a-Ga-Zn-O (cation ratio Ga:Zn = 5:1), Ga atom (neighbours O at 1.82, 1.86 and 1.88 Å; nearest metal Ga at 2.67 Å; 2.57 Å from the defect) with the most spin in its sphere at an O vacancy holding one H (charge 0; as H on metal; the missing O was bonded to 2 Ga and 1 Zn; nearest metals Ga at 1.8 Å, Zn at 2.0 Å, Ga at 2.2 Å, Ga at 2.6 Å and Ga at 2.8 Å)
functional: HSE06 on r2SCAN geometries
remark: not checked against measurements; a learned potential made the glass; it may ionize in a larger cell; this method's Ga and In couplings were 30 to 70% too small in two measured radicals; the isotropic part lacks core polarization; this form is never the stable one in HSE06
isotropic hyperfine parameter for ⁶⁹Ga: 1795 MHz
principal ⁶⁹Ga hyperfine coupling constant of smallest magnitude: 1732 MHz
principal ⁶⁹Ga HFCC (middle in magnitude): 1734 MHz
gallium-69 principal hyperfine parameter A of largest magnitude: 1920 MHz

amorphous In-Ga oxide (In:Ga = 1:5), Ga atom (neighbours O at 1.84, 1.85, 1.88 and 1.89 Å; nearest metal In at 3.18 Å; 4.6 Å from the defect) at an O vacancy with one H 2.1 Å away (charge 0; as H on metal; the missing O was bonded to 3 Ga; the metals nearest to the vacant site are Ga at 1.7 Å, Ga at 2.2 Å, Ga at 2.4 Å, Ga at 3.2 Å and Ga at 3.4 Å)
functional: r2SCAN
remark: not checked against measurements; a learned potential made the glass; this method's Ga and In couplings were 30 to 70% too small in two measured radicals; the isotropic part lacks core polarization; this form is never the stable one in HSE06
isotropic hyperfine parameter for ⁶⁹Ga: 57.9 MHz
principal ⁶⁹Ga hyperfine coupling constant of smallest magnitude: 55.6 MHz
principal ⁶⁹Ga HFCC (middle in magnitude): 56.4 MHz
gallium-69 principal hyperfine parameter A of largest magnitude: 61.6 MHz

InGaZnO4 with an amorphous structure, Ga atom (neighbours O at 1.83, 1.83 and 1.87 Å; nearest metal Zn at 2.91 Å; 2.07 Å from the defect) at an O vacancy holding one H (charge 0; as H on metal; the missing O was bonded to 1 Ga and 3 Zn; nearest metals Zn at 1.7 Å, Zn at 1.9 Å, Ga at 2.1 Å, Zn at 2.2 Å and In at 3.4 Å)
functional: LAK on r2SCAN geometries
remark: not checked against measurements; a learned potential made the glass; it may ionize in a larger cell; the isotropic part lacks core polarization; this form is never the stable one in HSE06
isotropic hyperfine parameter for ⁶⁹Ga: 463 MHz
principal ⁶⁹Ga hyperfine coupling constant of smallest magnitude: 426 MHz
principal ⁶⁹Ga HFCC (middle in magnitude): 430 MHz
gallium-69 principal hyperfine parameter A of largest magnitude: 532 MHz

a-Ga-Zn-O (cation ratio Ga:Zn = 1:2), Ga atom (neighbours O at 1.83, 1.86, 1.88 and 1.89 Å; nearest metal Ga at 2.71 Å; 2.32 Å from the defect) at an O vacancy holding one H (charge 0; as H on metal; the missing O was bonded to 3 Ga; nearest metals Ga at 1.7 Å, Ga at 1.9 Å, Ga at 2.3 Å, Zn at 3.4 Å and Zn at 3.7 Å)
functional: HSE06 on r2SCAN geometries
remark: not checked against measurements; a learned potential made the glass; it may ionize in a larger cell; this method's Ga and In couplings were 30 to 70% too small in two measured radicals; the isotropic part lacks core polarization; this form is never the stable one in HSE06
isotropic hyperfine parameter for ⁶⁹Ga: 98.0 MHz
principal ⁶⁹Ga hyperfine coupling constant of smallest magnitude: 92.0 MHz
principal ⁶⁹Ga HFCC (middle in magnitude): 94.0 MHz
gallium-69 principal hyperfine parameter A of largest magnitude: 109 MHz

a-In-Ga-O (cation ratio In:Ga = 3:1), Ga atom (neighbours O at 1.85, 1.85 and 1.91 Å; nearest metal In at 3.16 Å; 1.86 Å from the defect) with the most spin in its sphere at an O vacancy with one H 2.6 Å away (charge 0; as H on metal; the missing O was bonded to 2 In and 1 Ga; the metals nearest to the vacant site are Ga at 1.9 Å, In at 2.3 Å, In at 2.3 Å, Ga at 3.0 Å and In at 3.4 Å)
functional: HSE06 on r2SCAN geometries
remark: not checked against measurements; a learned potential made the glass; this method's Ga and In couplings were 30 to 70% too small in two measured radicals; the isotropic part lacks core polarization; this form is never the stable one in HSE06
isotropic hyperfine parameter for ⁶⁹Ga: 2197 MHz
principal ⁶⁹Ga hyperfine coupling constant of smallest magnitude: 2123 MHz
principal ⁶⁹Ga HFCC (middle in magnitude): 2125 MHz
gallium-69 principal hyperfine parameter A of largest magnitude: 2343 MHz